Simulation summary

When Zn4NiO5 in R3m is calculated with r²SCAN+U, the site magnetic moment (max.) is 1.66 μB, the magnetization is 0.00 T and the energy of the lowest non-ferromagnetic order relative to the ferromagnetic state is -5 meV per magnetic atom.

We ran r²SCAN+rVV10 on NiN2O2F4 in P-1 and found that its site magnetic moment (max.) is 1.69 μB, its magnetization is 0.00 T and its energy of the lowest non-ferromagnetic order relative to the ferromagnetic state is -89 meV per magnetic atom.